DFT results

compound  space group  functional  remark  result
In3GaS4  P-6m2  DFT-r2SCAN  the crystal is unstable  energy change ΔE on losing sulfur as a solid 1.36 eV per S atom
P<sub>4</sub>S<sub>6</sub>  P2<sub>1</sub>/m  r2SCAN+rVV10  the crystal is unstable  energy change ΔE on losing sulfur as a solid 0.25 eV per S atom
HfSnSeS<sub>2</sub>  Pnma  r2SCAN+rVV10  the crystal is unstable  energy change ΔE on losing sulfur as a solid 1.25 eV per S atom
LuAcS<sub>3</sub>  Pnma  r2SCAN+rVV10  the crystal is unstable  energy change ΔE on losing sulfur as a solid 3.41 eV per S atom
LaLuS<sub>3</sub>  Cmcm  r2SCAN+rVV10  -  energy change ΔE on losing sulfur as a solid 2.52 eV per S atom; first-stage gravimetric sulfur release capacity 2.0 %